DFT (r2SCAN) predicts that tetragonal Sr$_{2}$ScPd$_{4}$Ge$_{3}$ (P$\bar{4}$m2, No. 115) has a N_4d(E$_{F}$) of Sr in states/(eV·Sr atom) of 0.39, a N_3d(E$_{F}$) of Sc in states/(eV·Sc atom) of 0.61, a N_4d(E$_{F}$) of Pd in states/(eV·Pd atom) of 0.23, a N_4s(E$_{F}$) of Ge in states/(eV·Ge atom) of 0.039 and a N_4p(E$_{F}$) of Ge in states/(eV·Ge atom) of 0.49.